Task: estimate the DFT-r2SCAN result for a Ga atom (bonded to 5 O; 3.56 Å from the defect) at interstitial H (charge -1; as H on metal; nearest metals Zn at 1.6 Å, Zn at 1.7 Å, In at 3.2 Å, In at 3.2 Å and Ga at 3.3 Å) in amorphous InGaZnO4 (remark: such values missed their lab check; a learned potential made the glass; usually not the lowest form at this charge).
Answer: ⁷¹Ga quadrupolar coupling constant C_Q 13.8 MHz and electric field gradient asymmetry parameter 0.25